Simulation summary

- CrK2OF5 (C2/c, no. 15), neutral O vacancy, pure-element reservoirs, 36-atom supercell: PBEsol formation energy E_f 1.87 eV